Calculated properties

TASK on r²SCAN geometries predicts that Sb-substituted 3C-SiC (F-43m, 0.926% of the Si sublattice, dopant concentration 4.5×10²⁰ cm⁻³) (periodic dopants in charge state q = 0, undoped lattice parameters from r2SCAN, w/o SOC) (remark: not checked against measurements) has a band velocity at the Fermi surface normalized to the undoped band's (corrected for the dopant array's band folding) of 1, a Bloch character of the unfolded band at the Fermi energy of 99 %, a Sb contribution to the band at the Fermi level of 3.2 % and a replaced-atom character of the undoped band at the Fermi surface of 0.6 %. LAK on r²SCAN geometries gives the monoclinic β polymorph of Ga2O3 (C2/m) with Ga-site Al doping (site fraction 8.33%, dopant density 3.2×10²¹/cm³) (neutral dopant in a periodic supercell, site coordinated by 6 O, undoped r2SCAN lattice parameters, Cs site symmetry, without SOC) (remark: not checked against measurements; another form is close in energy, and other methods may prefer it) a doped-to-undoped conduction band velocity ratio at the filling level for one electron per dopant, corrected for supercell band folding of 0.98, a spectral weight retained by the unfolded CB at the energy that one electron per dopant would fill it to of 98 %, an Al contribution to the conduction band at the energy reached by filling it with one electron per dopant of 1.1 % and a percentage contribution of the replaced atom to the undoped conduction band, at the level it would fill to if each dopant gave one electron of 4.0 %. LAK on r²SCAN geometries predicts that crystalline silicon (Fd-3m) with 9.2×10²⁰ cm⁻³ of gallium impurities occupying 1.85% of the lattice sites (periodic dopants in charge state q = 0, undoped lattice parameters from r2SCAN, w/o SOC) (remark: not checked against measurements) has a band velocity at the Fermi surface normalized to the undoped band's (corrected for the dopant array's band folding) of 0.98, a Bloch character of the unfolded band at the Fermi energy of 85 %, a Ga contribution to the band at the Fermi level of 9.0 % and a replaced-atom character of the undoped band at the Fermi surface of 1.9 %. LAK on r²SCAN geometries gives cubic In2O3 (Ia-3) doped with 1.9×10²¹ cm⁻³ Ge (6.25% of the In sites) (periodically repeated neutral dopants, site with 6 O neighbors and point symmetry -3, r2SCAN lattice constants of the pristine host, no SOC) (remark: not checked against measurements; another form is close in energy, and other methods may prefer it) a band velocity at the Fermi surface normalized to the undoped band's (corrected for the dopant array's band folding) of 1, a Bloch character of the unfolded band at the Fermi energy of 95 %, a Ge contribution to the band at the Fermi level of 3.4 % and a replaced-atom character of the undoped band at the Fermi surface of 3.5 %.